| compound | system | functional | remark | O 1s core-level binding energy (CLBE, from the surface's pre-adsorption vacuum level, aligned to one measured peak) [eV] | ΔBE(O 1s) vs. the substrate peak [eV] |
|---|---|---|---|---|---|
| clean m-HfO2(001) | O atom (bonded to C, and to 2 Hf of the surface) of intact adsorbed Mo(CO)6, coverage 0.95 per nm² | PBEsol ΔSCF on r2SCAN+rVV10 geometries | its lab check passed, but had no case like this; the surface is metastable, as it has a lower form; a bond of the surface opens | 537.39 | 1.21 |